Ru(0001) (clean surface), reaction [C4H10O3P]H* + RuCp2 → [C4H10O3P]Ru(C5H5)* + CpH (RuCp2 = bis(cyclopentadienyl)ruthenium) at a full inhibitor layer of butylphosphonic acid (bound by BuPO3H2 → PC4H10O3* + ½ H2; 5.7 per nm²), less one molecule per cell,, surface cell area 1.57 nm²
functional: r2SCAN+rVV10
remark: not checked against measurements; from a constrained structure, not a true saddle; the reference layer relaxed to a lower form
ΔE_TS (vs. separated reactants): 2.95 eV
E_a from the adsorbed state: 3.48 eV

a-InGaZnO4 obtained at a quenching rate of 3 K ps⁻¹, O atom (bonded to 1 In and 2 Ga; to 2 In and 2 Ga without the defect; 3.23 Å from the defect) at an O vacancy holding two H (charge +2; as one H on metal and a hydroxyl; the missing O was bonded to 3 Ga; nearest metals Ga at 1.6 Å, Ga at 2.1 Å, Ga at 2.7 Å, Ga at 2.9 Å and In at 3.4 Å)
functional: LAK on r2SCAN geometries
remark: such values missed their lab check; a learned potential made the glass; includes a lasting rearrangement of the glass
¹⁷O quadrupolar coupling constant C_Q: 3.11 MHz

BN (F-43m), H interstitial, charge-state-specific ground-state geometry
functional: HSE
remark: not checked against measurements
defect relaxation volume for q = 0: 5.1 Å³
strain derivative of the formation energy in charge state 0 under tensile biaxial strain in the (001) plane: -200 meV/%
lowest slope of formation energy vs. tensile strain among defect orientations, uniaxial stress along [110], charge 0: -185 meV/%
strain derivative of the defect formation energy for uniaxial stress along [110] (tensile strain positive), charge state 0, maximum over defect orientations: -17 meV/%

pair of substitutional N atoms on adjacent top and bottom Se sites in freestanding monolayer 2H-WSe2
functional: r2SCAN+rVV10
remark: a lower bound, as the guest's own compounds aren't counted; not checked against measurements
formation energy of the neutral defect under W-rich conditions, with μ_N referenced to N2 gas: 0.87 eV
formation energy of the neutral defect under Se-rich conditions, with μ_N referenced to N2 gas: 2.49 eV

amorphous HfO2 with 6.7 OH per nm², reaction [C5HF6O2]* + HfCp(NMe2)3 → NMe2* + [C5HF6O2]Hf(C5H5)(NMe2)2* (HfCp(NMe2)3 = (cyclopentadienyl)tris(dimethylamido)hafnium) at a full inhibitor layer of hexafluoroacetylacetone (enol) (bound by Hhfac + OH* → C5HO2F6* + H2O; 2.5 per nm²), less one molecule per cell,, 1.19 nm² cell
functional: HSE06-D3(BJ)//r2SCAN+rVV10
remark: not checked against measurements; one patch of a glass that a learned potential made; the reference layer relaxed to a lower form
ΔE, separated reactants → adsorbed products: -0.17 eV

P42/nmc tetragonal HfO2, Ni on 9.38% of cation sites, compensating O vacancies on 4.69% of O sites, fully relaxed, single Hf29Ni3O61 SQS
functional: r2SCAN+rVV10
remark: the tetragonal cell is distorted, and is tetragonal only on average
Bader charge of Ni (average): 1.32 e
Bader charge of Hf (average): 2.73 e
Bader charge of O (average): -1.36 e

gas-phase reaction NbCl5(py) → NbCl5 + pyridine, py: pyridine
functional: CCSD(T)//PBE0-D3(BJ)
remark: not checked against measurements
bond dissociation enthalpy (BDE) at 298 K: 116.4 kJ/mol

crystalline InGaZnO4 (R3m) at a substitutional Lu doping level of 3.1×10²¹/cm³ (Ga-site fraction 25%), layered Ga/Zn ordering, periodically repeated neutral impurities, r2SCAN lattice of the pure host crystal, spin-orbit coupling not included
functional: HSE06 on r2SCAN geometries
remark: not checked against measurements
number of free charge carriers in the host bands per impurity atom: 0.00
theoretical undoped host band gap: 2.996 eV
theoretical doped-supercell band gap (filled to empty bands, sampled k-points): 3.160 eV